{"formula": "TaNi₂Te₂", "sg": "Pnma", "xc": "r²SCAN", "lowest principal value of ρe-ph at 300 K from the r2SCAN functional [μΩ-cm]": 37.42, "r2SCAN electrical resistivity anisotropy ratio (max/min)": 48.32, "phonon-limited resistivity at 77 K from the Ziman formula (r2SCAN) [μΩ-cm]": 11.24, "phonon-limited (1/ρ)(dρ/dT) at T = 300 K from r2SCAN [% per K]": 0.352, "Drude relaxation time at 300 K (r2SCAN) [fs]": 10.0, "plasma energy ħω_p (r2SCAN) [eV]": 2.86}